First-principles data

W substituting for Ni at the coincidence interface of NiAl(110) with Ru(0001) (most stable site, one solute atom per 0.93 nm², matched at 8:15 surface cells, rotated by 30°, Ru strained by -0.2% and -2.2%) was studied in r2SCAN (remark: an idealized interface, with no sites tried inside the Ru), where its solute-to-nearest-Ru distance for the W solute equals 2.36 Å, its solute-to-nearest-Ni distance for the W solute equals 2.52 Å, its solute-to-nearest-Al distance for the W solute equals 2.62 Å, its Bader charge of the tungsten solute equals -0.98 e, its Hirshfeld magnetic moment of the W solute equals 0.00 μB and its V_Voronoi of the W solute equals 13.8 Å³.